* short-circuited W(110)/HfO2(001)/W(110) capacitor with a polar Pca2_1 film, 8 cation planes thick, bcc W strained to fit the film, abrupt single-domain model, polarization counted from cubic fluorite, with 1/2 O added and 1/2 H added for each outermost cation at its top interface, polarized toward the top interface, planes counted from the interface that the polarization points away from: r2SCAN+rVV10 (remark: not checked against measurements) cation–anion polar displacement along the film normal in cation plane 2 0.28 Å, cation–anion polar displacement along the film normal in cation plane 3 0.29 Å, cation–anion polar displacement along the film normal in cation plane 4 0.30 Å, cation–anion polar displacement along the film normal in cation plane 5 0.30 Å, cation–anion polar displacement along the film normal in cation plane 6 0.30 Å, cation–anion polar displacement along the film normal in cation plane 7 0.30 Å